DFT results

PW91 predicts that La2Pt3Pd3 (P-4m2) (-2% biaxial strain in the (100) plane) (remark: doubtful) has an average DOS within approximately ±0.2 eV of the Fermi level of 0.387 states/eV per atom.
LDA predicts that trigonal MoReSTe₃ (P3m1) (at 2 GPa) has an average DOS within approximately ±0.2 eV of the Fermi level of 0.557 states/eV per atom.